First-principles data

Task: estimate the r²SCAN+rVV10 result for a surface W atom (bonded to 10 W, and to C of the adsorbate; level with the adsorbate-free surface's top heavy atom; one of 2 alike) beside reacted InMe3 (split into CH3In (on W) and 2 × CH3 (on W)) on bare W(110) (coverage 0.88 per nm²) (remark: other products may be lower).
Answer: length of the shortest tungsten–tungsten bond 2.68 Å, W-W bond length (max) 3.17 Å and length of the W-C bond to the adsorbed species 2.27 Å